monoclinic BaSnNb2O8 (space group C2/m, No. 12) by r2SCAN -> calculated least direct gap 4.93 eV, calculated band gap with spin-orbit coupling 4.73 eV
tetragonal ZrNb2Si2 (space group P4/mbm, No. 127) by r2SCAN -> volume 16.7 Å³ per atom